First-principles data

* amorphous InGaZnO4 with 6.9 OH per nm², O atom (bonded to H and C; donating an H bond to O) of intact adsorbed hexafluoroacetylacetone (enol), coverage 0.86 per nm²: r²SCAN ΔSCF on r²SCAN+rVV10 geometries (remark: its lab check passed, but had no case like this; one small patch, and a learned potential made the glass; the surface is metastable, as it has a lower form; at best metastable, as a reacted form is lower; a bond of the surface opens) O 1s binding energy (referenced to the vacuum level of the adsorbate-free surface, calibrated to one measured line) 537.87 eV, oxygen 1s core-electron binding energy shift (ΔCEBE) from the same level in the substrate 3.32 eV, initial-state term of ΔE$_{B}$(O 1s) relative to the substrate line 1.48 eV, final-state contribution to the O 1s core-level shift relative to the substrate peak 1.84 eV
* gaseous Al(Me-amd)Cl2, 10 Pa in 100 Pa of N2, Me-amd: N,N'-dimethylacetamidinate: unimolecular rate theory on CCSD(T)//PBE0-D3(BJ) (remark: the same calculation in ωB97M-V missed its lab check on main-group rates) log k upper limit (base 10, k in s⁻¹) for total one-step unimolecular decomposition at 100 °C -22.8, log k upper limit (base 10, k in s⁻¹) for total one-step unimolecular decomposition at 200 °C -15.0, log k upper limit (base 10, k in s⁻¹) for total one-step unimolecular decomposition at 300 °C -10.0, log k upper limit (base 10, k in s⁻¹) for total one-step unimolecular decomposition at 400 °C -6.4, temperature where the upper bound to the summed rate of one-step unimolecular decomposition pathways equals 0.01 s⁻¹ 585 °C
* P_Al substitution at the Σ3 (111)[1$\bar{1}$0] STGB in CsCl-type NiAl, number of solute atoms per unit GB area = 7.04 nm⁻²: PBEsol + Landauer transport (remark: the same calculation in r2SCAN missed its lab check on pure metals' clean boundaries; may not be converged) excess specific resistance relative to the clean boundary 0.724 fΩ m², resistance-area product 1.40 fΩ m², average electron reflection coefficient 60.4 %, area-normalized Landauer conductance 0.4301 ×10¹⁵ S/m²
* TiN (Fm-3m), free-standing 0.79 nm diameter [111] nanowire, 38 atoms per repeat, as Ti19N19: DFT-r2SCAN (remark: magnetic here, unlike the bulk, perhaps spuriously) mean relative bond-length change Δd/d$_{0}$ on relaxing the ideal bulk-truncated structure -3.4 %, max. NW cross-sectional width (nucleus to nucleus) 6.5 Å
* glassy Al$_{2}$O$_{3}$, reaction Al-O + NH3 → Al-NH2 + H-O of one molecule with one Al-O bond, one scissile bond of 1.88 Å selected for a low-lying transition state, with 5 O around the target Al and 3 Al around the leaving O, whose other bonds are at 94° and 131° to it: r²SCAN+rVV10 (remark: this method missed its lab check on reaction energies; a learned potential made the glass; other bonds change too; the search is unsure in glasses with a metal; the attacked bond doesn't fully break) free energy change of the reaction at 25 °C with every gaseous species at 1 bar 0.71 eV, free energy change of the reaction at 400 °C with every gaseous species at 1 bar 1.35 eV, free energy change of the reaction at 900 °C with every gaseous species at 1 bar 2.17 eV
* N_O defect in a-In-Ga-Zn-O with a cation ratio of In:Ga:Zn = 2:1:2, site mean, E$_{F}$ set to the CBM, μ values = ½E(N$_{2}$) and ½E(O$_{2}$): HSE06 (relaxed in HSE06) (remark: a learned potential made the glass; not checked against measurements, and a related check on crystals missed) defect formation energy, q = +1 5.30 eV, defect formation energy, q = 0 4.72 eV, defect formation energy, q = -1 3.92 eV
* amorphous SiO$_{2}$ surface model (OH coverage = 4.1 nm⁻²), band of the antisymmetric deformation of CH3 bonded to N (the higher in wavenumber of 2 such; 2 modes per cell) at the reacting site after the step O-H* + O-Hf(NEtMe)3* → (O)2Hf(NEtMe)2* + HNEtMe (earlier: Hf(NEtMe)4 binds at O-H and loses NEtMe as HNEtMe), lateral cell size 1.5 nm²: rev-vdW-DF2 (remark: such values missed their lab check in r2SCAN+rVV10; one small patch, and a learned potential made the glass; the product may have lower forms) intensity-weighted average harmonic wavenumber 1456 cm-1
* cyclo[C(CH)CCCCHCH](ads) + O(ads) → cyclo[C(C)CCCCHCH](ads) + OH(ads) on Ru(10$\bar{1}$5): optB88-vdW//rev-vdW-DF2 (remark: the same calculation in rev-vdW-DF2 missed its lab check) barrier height from the separately adsorbed reactants 1.63 eV
* Si(OH)$_{2}$F–CH$_{3}$ + HF$_{2}$⁻(aq) (Si–C cleavage, low-k SiCOH cluster model), reactants plus 3 explicit H2O, etchant conc. 1 M, direct non-adduct route: PBE0-D3(BJ)/SMD//B3LYP-D4 (remark: this method missed its lab check) Gibbs free energy of the reactant complex relative to the separated reactants at 25 °C 6.2 kJ/mol, Gibbs energy of the transition state relative to the separated reactants (Si-F forms, Si-C breaks and H transfer, 25 °C) 146.2 kJ/mol, ΔG$_{PC}$ relative to isolated reactants (T = 25 °C) -85.0 kJ/mol
* Nb (Im-3m): rev-vdW-DF2 (remark: has imaginary modes) phonon cutoff frequency ν$_{max}$, excluding LO–TO splitting 211 cm-1, ZPE 0.027 eV/atom, vibrational entropy S$_{vib}$(298 K), per mol f.u. 36.3 J/(mol K)
* pristine Mo(110), reaction MoO2Cl2 → MoO2Cl* + Cl* at a full inhibitor layer of ethanethiol (bound by EtSH → C2H5S* + ½ H2; 5.9 per nm²), less one molecule per cell,, cell footprint 1.54 nm², gas pressure set to 10 Pa: transition-state theory on optB88-vdW//r²SCAN+rVV10 (remark: not checked against measurements; from a constrained structure, not a true saddle; the rate leaves out the wait in a deeper state, so may be far too fast; the top may be a constrained point on the way into the layer; with estimated vibrations) decadic logarithm of the reverse reaction rate constant, k in s⁻¹, at 400 °C -3.9, log10 of the reactive sticking probability at 400 °C 0.0
* Pca2_1 HfO$_{2}$ (110) slab in vacuum (8 cation layers), unpassivated film, in-plane lattice biaxially strained by +1.5%, c is the polar axis: HSE06 on r²SCAN+rVV10 geometries (remark: not checked against measurements; the k-mesh can miss a band edge) E$_{ea}$ relative to the bulk conduction-band edge (mean of both sides) 0.81 eV
* bare Cu(111), surface Cu atom (bonded to 9 Cu, and to Br of the adsorbate; level with the adsorbate-free surface's top heavy atom; one of 4 alike) beside intact adsorbed AlBr3, coverage 1.14 per nm²: r²SCAN on r²SCAN+rVV10 geometries ground-state partial charge on Cu from Bader analysis 0.05 e, atoms-in-molecules (AIM) charge on Cu with the core vacancy present and its charge counted 0.54 e
* bare Si(100), with buckled dimers (p(2×2)): HSE06+D3(BJ)//r²SCAN+rVV10 (remark: a thin slab's edges, which may be those of its other face) valence band maximum relative to the vacuum level -5.52 eV, conduction band minimum relative to the vacuum level -4.79 eV
* free pair of neutral hydrogen and gold atoms, lowest-energy electronic solution found, vs. two non-interacting atoms: scalar-relativistic MP2 (remark: not checked against measurements) E$_{int}$ at R = 0.3 Å 523.8 eV, E$_{int}$ at R = 0.35 Å 360.4 eV, E$_{int}$ at R = 0.4 Å 254.2 eV, E$_{int}$ at R = 0.45 Å 182.0 eV, E$_{int}$ at R = 0.5 Å 131.8 eV, E$_{int}$ at R = 0.6 Å 70.70 eV
* single gas-phase pair of neutral As atoms, lowest electronic state found, head-on collision, vs. center-of-mass energy: scalar-relativistic LDA (remark: not checked against measurements) minimum approach distance at an energy of 1 eV 1.617 Å, minimum approach distance at an energy of 3 eV 1.568 Å, minimum approach distance at an energy of 10 eV 1.453 Å, minimum approach distance at an energy of 30 eV 1.275 Å, minimum approach distance at an energy of 100 eV 1.025 Å, minimum approach distance at an energy of 300 eV 0.806 Å
* RhH(CO)$_{3}$/Rh(111) adsorption system: r²SCAN+rVV10//rev-vdW-DF2 (remark: the same calculation in rev-vdW-DF2 missed its lab check; the slab's lower magnetic state isn't used) formation energy (reference phases: Rh(s), CH$_{4}$(g), H$_{2}$O(g), H$_{2}$(g)) 3.51 eV
* an O vacancy near the interface of monoclinic HfO2(001) on amorphous SiO2, 2.2 Å into the amorphous SiO2 from interface 1, total charge 0, reaction: Si-Si + H2O → Si-OH + H-Si: DFT-r2SCAN (remark: one path at one site in one model; a route with other bond changes is lower; an end point may not be fully relaxed; may include a change elsewhere in the stack; only H's modes are counted; not checked against measurements) forward-barrier shift from zero-point motion with hydrogen -0.137 eV, zero-point energy correction to the forward activation energy, with deuterium -0.097 eV, zero-point vibrational energy correction to the reverse activation barrier, ordinary hydrogen (¹H) -0.075 eV, ZPVE correction to the reverse reaction barrier with D -0.053 eV, ΔZPE of reaction for H -0.062 eV, zero-point energy correction to the reaction energy, with deuterium -0.044 eV
* BH(CF$_{3}$) + H⁺ dissociation channel of isolated BH$_{2}$(CF$_{3}$)⁺: ωB97M-V//ωB97X-D3(BJ) (remark: not checked against measurements) energy of dissociation at 0 K 6.50 eV
* amorphous In-Ga-Zn oxide (In:Ga:Zn = 1:3:6), O atom (neighbours Ga at 1.84 Å (which has 4 O), Ga at 1.88 Å (4 O), Zn at 1.98 Å (4 O); 3.63 Å from the defect) at an O vacancy (charge 0; the missing O was bonded to 2 Ga and 1 Zn; nearest metals Ga at 1.3 Å, Ga at 1.3 Å, Zn at 3.0 Å, Zn at 3.0 Å and Zn at 3.5 Å): HSE06 on r²SCAN geometries (remark: such values missed their lab check; a learned potential made the glass; includes a lasting rearrangement of the glass) ¹⁷O quadrupole coupling constant (C_Q) 5.86 MHz, electric field gradient asymmetry parameter 0.67
* β-Ga2O3 (C2/m), Ta on Ga's site, octahedral Ga site, charge +2, no free-carrier scattering, 1e20 defects/cm³, averaged over directions: PBEsol (partly with r²SCAN force constants) + T-matrix and Boltzmann transport (remark: the same calculation in r2SCAN missed its lab check on dopants that give free carriers; the defect's scattering is probably a little low) lattice contribution to the thermal conductivity at 200 K 18.2 W/m-K, lattice contribution to the thermal conductivity at 400 K 9.61 W/m-K, lattice contribution to the thermal conductivity at 600 K 6.68 W/m-K
* an isolated pair of neutral K and Mn atoms, lowest electronic state found, spin-unrestricted: scalar-relativistic Hartree-Fock (remark: unlike r2SCAN's) 2M_S at R = 2 Å 6, 2M_S at R = 2.2 Å 6, 2M_S at R = 2.4 Å 6, 2M_S at R = 2.6 Å 6, 2M_S at R = 2.8 Å 6, 2M_S at R = 3 Å 6
* RuAl (Pm$\bar{3}$m), uniaxial tension along [111] superimposed on a constant hydrostatic pressure of 4 GPa, other stress components relaxed, stress and strain relative to the hydrostatic state: DFT-r2SCAN (remark: not checked against measurements; run without spin, though a magnetic state lies lower at the highest stress; in r2SCAN an instability sets in before the peak) ideal tensile strength (first maximum of the true stress) 26.6 GPa, engineering strain at the peak of the tensile stress–strain curve 17.5 %
* the reaction Ir(CH2CHCH2)* + H* → Ir* + CH3CHCH2* on Ir(111): rev-vdW-DF2 (remark: the saddle is only one stage's, and another may be higher; DFT didn't follow the whole path) r(Ir···C) of the scissile bond in the transition structure 2.76 Å, C-H bond length in the transition state (forming bond) 1.10 Å, ν‡ (magnitude of the imaginary frequency, fixed slab) 86 cm-1, transition-state net Bader charge of the adsorbate -0.15 e, zero-point energy correction to the forward activation energy 0.04 eV